Task: estimate the ωB97X-D3(BJ) result for gaseous TeMe(CF3) (name: methyl(trifluoromethyl)tellurium).
Answer: shortest central atom–ligand distance d(Te–C) 2.124 Å, longest center-to-ligand Te–C distance 2.151 Å and C–Te–C interatomic angle 92 degrees